DFT results

DFT (PBEsol) run on hexagonal Nb2TaHfC4 (No. 187), uniaxially strained by -1.5% along [0001] finished: density of states within about 0.2 eV of the Fermi level = 0.315 states/eV per atom
DFT (LDA) run on cubic AgLa (No. 221) finished: density of states within about 0.2 eV of the Fermi level = 1.077 states/eV per atom, mean Fermi velocity = 4.728 10⁵ m/s